compound & symmetry & case & experimental value & theory & result \\
\hline
K$_4$SrC$_3$N$_6$ & Im$\bar{3}$m, no. 229 & - & - & hybrid DFT (HSE06) & calculated direct gap E$_g$^dir 5.10 eV; calculated E$_g$^SOC 4.74 eV \\
BaNiIn4 & Cmcm & - & - & DFT (r2SCAN) & plasma frequency ω$_p$ 4.52 eV; Fermi-surface rms average of v$_F$ 7.30 ×10⁵ m/s; ρ$_{0λ}$ product 18.5 ×10⁻¹⁶ Ω m²; lowest free-carrier plasma energy 3.46 eV; highest plasma frequency ω$_p$ in any direction 5.66 eV; resistivity–mean free path product along the best axis 12.0 ×10⁻¹⁶ Ω m² \\
PuBaCl$_4$ & C2/c, no. 15 & - & - & r²SCAN+U & closest Pu–Cl contact distance 2.95 angstrom; closest Ba–Cl contact distance 3.16 angstrom \\
KPuSn2F8 & P-1 & - & - & DFT (r2SCAN) & formation energy per atom -3.1 eV atom⁻¹ \\
Ca$_4$Sb$_6$O$_{19}$ & I23, no. 197 & - & - & DFT (r2SCAN) & ∂E$_g$/∂p 56.8 meV/GPa; calculated change in band gap per unit volumetric strain -6.29 eV; calculated direct-gap volume deformation potential a$_V$ -6.29 eV; bulk modulus −V(∂P/∂V) 111 GPa \\
Ag4Br3Cl & Pmmn & - & - & r²SCAN + spin-orbit coupling & hole-band spin splitting 0.00 meV; valence-band spin-splitting coefficient α 0.00 eV Å; conduction-band spin splitting 0.00 meV; spin-splitting coefficient α for conduction electrons 0.00 eV Å \\
Ga$_2$Au$_2$Cu$_5$ & P$\bar{1}$, no. 2 & - & - & DFT (r2SCAN) & plasma frequency ω$_p$ 5.36 eV; Fermi-surface rms average of v$_F$ 7.89 ×10⁵ m/s; ρ$_{0λ}$ product 14.5 ×10⁻¹⁶ Ω m²; lowest free-carrier plasma energy 4.73 eV; highest plasma frequency ω$_p$ in any direction 6.14 eV; resistivity–mean free path product along the best axis 11.2 ×10⁻¹⁶ Ω m² \\
CuFeTi$_2$ & Fm$\bar{3}$m, no. 225 & - & - & DFT (r2SCAN) & partial DOS of Ti 3d states at E$_F$ per eV and Ti atom 0.82; partial DOS of Fe 3d states at E$_F$ per eV and Fe atom 0.38; partial DOS of Cu 3d states at E$_F$ per eV and Cu atom 0.17 \\
PtRhLaGe$_2$ & P4/nmm, no. 129 & - & - & DFT (r2SCAN) & plasma frequency ω$_p$ 3.89 eV; Fermi-surface rms average of v$_F$ 5.35 ×10⁵ m/s; ρ$_{0λ}$ product 17.7 ×10⁻¹⁶ Ω m²; lowest free-carrier plasma energy 1.45 eV; highest plasma frequency ω$_p$ in any direction 4.65 eV; resistivity–mean free path product along the best axis 12.4 ×10⁻¹⁶ Ω m² \\
PdTi2S6 & P-1 & - & - & r²SCAN+rVV10 & ∂E$_g$/∂p -5.3 meV/GPa; calculated change in band gap per unit volumetric strain 0.14 eV; calculated direct-gap volume deformation potential a$_V$ 0.52 eV; bulk modulus −V(∂P/∂V) 26.7 GPa \\
AlPd$_5$Mg & P4/mmm, no. 123 & - & - & DFT (r2SCAN) & small-sphere absorption in water over the 400–700 nm range 19 μm²/μm³; small-sphere absorption in water over the 700–1350 nm range 6.4 μm²/μm³ \\
TcCa$_2$NaN$_4$ & Pmn2$_1$, no. 31 & - & - & r²SCAN shifted to the HSE06 gap & static refractive index n(0) 2.32; high-frequency dielectric constant ε$_∞$ 5.40; refractive index at 589 nm 2.49; long-wavelength birefringence 0.077; Δn(589 nm) 0.094; Abbe value 9.7 \\
SnO & Pmn2$_1$, no. 31 & - & - & r²SCAN+rVV10 & Sn 5s PDOS per atom integrated over occupied states 1.5; barycentre of the filled part of the Sn 5s band referenced to the valence band edge E$_v$ -4.75 eV; Sn 5p PDOS per atom integrated over occupied states 1.3; barycentre of the filled part of the Sn 5p band referenced to the valence band edge E$_v$ -3.25 eV; O 2p PDOS per atom integrated over occupied states 5.0; barycentre of the filled part of the O 2p band referenced to the valence band edge E$_v$ -4.04 eV \\
CaCl2·6H2O & P321 & - & refractive index = 1.5504 (single crystal, at 589 nm, in the basal plane), refractive index = 1.4949 (at 589 nm, along c) & r²SCAN+rVV10 shifted to the HSE06 gap & ordinary-ray index of refraction at a wavelength of 589 nm 1.60; refractive index for 589 nm light polarised parallel to the c-axis 1.54 \\
Sn$_3$MnSe$_4$ & Cmmm, no. 65 & 119Sn Mössbauer effect & - & r²SCAN+rVV10 & mean isomer shift δ with respect to CaSnO$_3$ or SnO$_2$ 3.73 mm/s \\
AgCuLa$_2$ & Pmc2$_1$, no. 26 & - & - & DFT (r2SCAN) & G-modulus 15.3 GPa; Young's modulus 41.7 GPa; Poisson's ratio 0.37; density 6.97 g/cm3; bulk modulus −V(∂P/∂V) 51.7 GPa; universal anisotropy factor A$_U$ 0.57 \\